Computed values

crystal	symmetry	case	theory	remark	result
NaZnHgGaO4	I-4, No. 82	-	MACE-MPA-0+D3(BJ) (machine-learned potential)	-	polycrystalline transverse sound velocity 2.074 km s⁻¹; θ_D from elastic constants 289.0 K
K2LaO6I	Fm-3m	N substituting for O, 16.7% N	r²SCAN	-	calculated max. energy gap near E_F 1.682 eV; calculated energy gap between occupied and unoccupied states 0.000 eV
Sc6ZnCd4Si	Amm2, No. 38	-	MACE-MPA-0 (machine-learned potential)	-	cell volume per atom 20.9 Å3/atom
Fe2Pt3	Fdd2, No. 43	-	MEAM (force field)	-	bulk modulus B_0 233 GPa
Ge5Si9C2	Pmm2, No. 25	-	r²SCAN	-	density of states N(E) averaged over approximately E_F ± 0.4 eV 0.031 states/eV per atom
Pt7Ag6	R-3m, No. 166	-	EAM (force field)	-	cell volume per atom 16.1 Å3/atom
NiSi	Pmmn	-	LDA	-	density of states N(E) averaged over approximately E_F ± 0.4 eV 0.276 states/eV per atom
(110)-oriented BaSr2Ca3 surface	P4/mmm, No. 123	t_film = 13.0 Å	PBEsol	doubtful: the cells may differ in a second way, such as a distortion that only some of them made, so their differences needn't come from the stated change	work function Φ 2.60 eV
Sn3PtS7Se	Cm, No. 8	antimony incorporated on the tin sublattice (SbSn) (next to 6 S), 1 out of 6	PBEsol	-	ΔE_sub 1.07 eV
InSeS	P2_1/c, No. 14	mercury incorporated on the indium sublattice (HgIn), 1 out of 8	PBEsol	-	ΔE_sub 1.68 eV
Au2SnBi	Pmmn, No. 59	-	BLYP	doubtful: it includes the strain energy of another functional's geometry	heat of formation -0.04 eV per atom
HfZr3N2	Cmmm	Sn substituting for Hf, 1 in 4	r²SCAN	-	ΔE_sub 3.00 eV
half-Heusler HfRhAs	-	-	r2SCAN+SOC	-	m_h* (harmonic average over directions) 0.254 m_0
Al12Co2Ni	C2/m, No. 12	-	EAM (force field)	doubtful: it relaxed to a cell whose proportions differ from the given one's by over 8%	arithmetic mean of the Voigt and Reuss shear moduli 41.11 GPa; polycrystalline Young's modulus (Hill) 108.3 GPa; highest Γ-point phonon frequency of the simulation cell 369.7 cm-1; energy of mixing ΔE_mix (reference states: Al4Co and Al4Ni, both in space group Cmmm) -7.024 meV/atom; ν_VRH 0.318; longitudinal wave velocity of the polycrystalline aggregate 6.453 km s⁻¹
Sc3Pd2Zn	-	thin film exposing the (110) face, approximately 9 Å thick, with Au on the outermost Pd sites	PBEsol	-	work function Φ 3.75 eV
(110)-oriented L21 TiFe2Al surface	-	t_film = 4.1 Å	r²SCAN	doubtful	surface formation energy 2.00 J/m^2